Mo (Im-3m), in hydrostatic tension by r²SCAN (remark: past the first instability in r2SCAN) -> minimum Mo–Mo distance at maximum stress among atoms that are neighbors in the unstrained crystal 3.17 Å, d_max(Mo–Mo) at peak stress over the neighbour pairs of the undeformed lattice 3.66 Å